formula, symmetry, theory, remark, result, experiment
marcasite LiO2, Pnnm, r2SCANh, -, largest atomic moment 0.29 μB; magnetisation 0.00 T; lead of parallel spins over the best other order -36 meV per magnetic atom, -
Cs7Mn2F11, I4/mmm, r2SCAN+U, -, largest atomic moment 4.24 μB; magnetisation 0.00 T; lead of parallel spins over the best other order -18 meV per magnetic atom, -
EuNbO4, "R-3m, no. 166", r²SCAN, the magnetic order is undecided, largest atomic moment 5.98 μB; magnetisation 1.00 T; lead of parallel spins over the best other order 0.0 meV per magnetic atom, -
Zn3FeScO6, "R3m, no. 160", r2SCAN+U, -, largest atomic moment 3.77 μB; magnetisation 0.00 T; lead of parallel spins over the best other order -225 meV per magnetic atom, -
RbMnZrF7, "Cmcm, no. 63", r²SCAN, the magnetic order is undecided, largest atomic moment 4.27 μB; magnetisation 0.00 T; lead of parallel spins over the best other order 0.0 meV per magnetic atom, -
Cs2OsCl6, "Fm-3m, no. 225", r2SCAN+rVV10, -, largest atomic moment 1.21 μB; magnetisation 0.09 T; lead of parallel spins over the best other order 1 meV per magnetic atom, -
TlCrS2, "R-3m, no. 166", r2SCANh, -, largest atomic moment 2.88 μB; magnetisation 0.42 T; lead of parallel spins over the best other order 1 meV per magnetic atom, "TlCrS2 (phase not stated): saturation moment per atom 0.497 μB (powder, 3 K)"
Co2AlB2, "Cmmm, no. 65", GGA-PBE, -, largest atomic moment 0.18 μB; magnetisation 0.10 T; size of the spin polarisation at Fermi level 20 %; lead of parallel spins over the best other order 1 meV per magnetic atom, -
BaNd2NiO5, "Immm, no. 71", r2SCAN+U, 4f moments left out, largest atomic moment 1.62 μB; magnetisation 0.00 T; lead of parallel spins over the best other order -52 meV per magnetic atom, -
RbCo(SeO4)2, "P-3, no. 147", r2SCAN+U, the magnetic order is undecided, largest atomic moment 3.07 μB; magnetisation 0.25 T; lead of parallel spins over the best other order 0.0 meV per magnetic atom, -
RbKMnFe4O9, Cmcm, r2SCAN+U, -, largest atomic moment 3.97 μB; magnetisation 0.00 T; lead of parallel spins over the best other order -182 meV per magnetic atom, -
Cu2F5, "C2/c, no. 15", r2SCAN+rVV10, -, largest atomic moment 0.97 μB; magnetisation 0.00 T, -